Simulation summary

Calculations on the band of the O-H stretch of weakly hydrogen-bonded OH bonded to Si (the higher in wavenumber of 2 such; 2 modes per cell) at the reacting site before the step Hf-O-H* + ZrCl4 → Hf-O-ZrCl3* + HCl (earlier: HfCl4 binds at O-H and loses Cl as HCl, then H2O replaces the grafted group's Cl with OH, releasing HCl (three times)) on (101) surface of α-cristobalite SiO2 with 4.9 Q³ silanols/nm² (lateral cell size 1.6 nm²) with r²SCAN+rVV10 (remark: not checked against measurements) yield an infrared intensity per cell for polarization perpendicular to the surface of 17 km/mol.